Computed values

HSE06+BSE predicts that K2ZnGeO4 (space group I-4) (cell parameters taken from K2CdGeO4) has a refractive index at 589 nm including excitonic effects of 1.853.

G0W0+BSE predicts that Li2YAlSeS3 (space group Pm) has a refractive index at 589 nm including excitonic effects of 2.641.